Calculated properties

A sheet of SnZnTe2 was studied in DFT (r2SCAN) (remark: doubtful), where its electron affinity equals 4.68 eV.
wolframite indium orthotantalate was studied in DFT (r2SCAN), where its average nearest-neighbor distance around Ta (CN = 6) equals 2.006 Å.
BaPd₂P₄ (I4/mmm, #139) was studied in DFT (r2SCAN), where its mean density of states in a window of roughly ±0.4 eV centred on EF equals 0.261 states/eV per atom.
Within DFT (r2SCAN), N substituting for O (3-fold site) in M'-YTaO4 (P2/c) (12.5% N) (remark: doubtful) is found to have a maximum spin magnetic moment on a single atom of 0.545 Bohr magnetons.
Within r2SCAN+SOC, GdAl₂Si₂(112̄0) (P3̄m1, #164) (4.2 Å thin film) is found to have a mean density of states in a window of roughly ±0.2 eV centred on EF of 0.392 states/eV per atom, a maximum spin magnetic moment on a single atom of 6.819 Bohr magnetons and a magnitude of the largest atomic orbital magnetic moment of 0.006 Bohr magnetons.
Within hybrid DFT (HSE06), niobium replacing platinum in PtN₂ (platinum dinitride) (Pa3̄, #205) (sublattice concentration 1/8) (remark: doubtful: it includes the strain energy of another functional's geometry) is found to have a substitutional energy of -0.35 eV.
Cd₄ZnSe₂Te₃(010) (Imm2, #44) (6.6 Å thin film) was studied in hybrid DFT (HSE06), where its ⟨dNN⟩ equals 2.662 Å, its film thickness (nucleus to nucleus) equals 5.015 Å and its minimum distance between any two atoms equals 2.605 Å.
A neutral oxygen interstitial in Ti₉ZnIn₂ (P4/mmm, #123) (calculated in a cell of 24 atoms) was studied in DFT-PBEsol, where its mean density of states in a window of roughly ±0.4 eV centred on EF equals 1.136 states/eV per atom.
Neutral scandium on the gold site (8-fold site) in Sc₅RhAu₄ (P4/mmm, #123) (40 atoms per supercell, pure elements as reference) was studied in r2SCAN+SOC (remark: doubtful: it includes the strain energy of another functional's geometry), where its formation enthalpy equals 1.87 eV.
TaAs₂ (tantalum diarsenide) (I4/mmm, #139) was studied in hybrid DFT (HSE06), where its calculated energy band gap equals 0.00 eV.
Within DFT (r2SCAN), CaCuBi (F-43m) (remark: doubtful: it includes the strain energy of another functional's geometry) is found to have an enthalpy of formation of -0.56 eV atom⁻¹.
A (010) film of Cs2HOCl (about 9 Å thick (on the ordered crystal's own axes), with Rb for the outermost Cs) was studied in DFT-PBEsol, where its vertical distance between the top and bottom atoms equals 8.787 Å and its substituent–host nearest-neighbor distance in the film equals 2.822 Å.
Co₂WSi₂ (I4/mmm, #139) was studied in optB88-vdW, where its mean density of states in a window of roughly ±0.4 eV centred on EF equals 0.707 states/eV per atom.
Within DFT (r2SCAN), tantalum replacing molybdenum (next to 3 Mo, 1 Ti and 12 V) in TiV₈Mo₃ (P3m1, #156) (sublattice concentration 1/9) is found to have a mean density of states in a window of roughly ±0.4 eV centred on EF of 0.749 states/eV per atom.
A thin film exposing the (010) face of CsRbTlBi (slab thickness of about 9 Å, surface indexed in the ordered cell) was studied in HISS+SOC, where its calculated energy band gap equals 0.00 eV.
Within DFT (r2SCAN), a neutral helium interstitial in K₂PdTe₂ (C2/m, #12) (calculated in a cell of 35 atoms) is found to have a calculated widest DOS gap near the Fermi level EF of 0.659 eV and a calculated HOMO-LUMO gap of 0.659 eV.